- Zn3Hg3TeS2Se3 (No. 157): HSE06 (remark: doubtful: it includes the strain energy of another functional's geometry) mixing enthalpy with respect to P3m1 HgZnSSe and P3m1 HgZnTeSe 0.239 meV atom⁻¹